Calculated properties

When a Ga atom (bonded to 4 O at 1.79 to 1.88 Å) in amorphous InGaZnO4 (cooled at 3 K/ps) (defect-free, quenched sample 8) is calculated with r2SCAN with semicore states (remark: such values missed their lab check; a learned potential made the glass; the sign means little, as η is near 1), the quadrupole coupling C_Q of ⁷¹Ga is -26.0 MHz.